Calculated properties

DFT (r2SCAN) predicts that a Zn atom (with a share of the trapped electrons; neighbours O at 1.94, 2.11 and 2.11 Å; nearest metal In at 2.57 Å; 3.01 Å from the defect) at interstitial H (charge -1; as a hydroxyl; nearest metals Ga at 2.4 Å, Zn at 2.5 Å, Ga at 2.7 Å, In at 2.9 Å and Zn at 3.0 Å) in low-density amorphous InGaZnO4 (5.53 g/cm³) (remark: a learned potential made the glass; metals trap two of the electrons, and in HSE06 such forms are almost never as stable as charge +1; includes a lasting rearrangement of the glass) has an increase in s-electron count within the atomic sphere relative to the same atom without the defect of 0.09.